{"compound": "hydroxylated (001) surface of monoclinic HfO2 with 7.6 bridging OH groups per nm²", "system": "Cl atom (bonded to Hf of the surface; accepting an H bond from O) of reacted HCl (split into Cl (on Hf) and H (on O)), surface concentration Γ = 0.95 nm⁻²", "method": "HSE06 ΔSCF on r2SCAN+rVV10 geometries", "remark": "its lab check passed, but had no case like this; other products may be lower", "E_B(Cl 2p3/2) (adsorbate-free surface E_vac = 0, calibrated to one experimental line) [eV]": 203.13}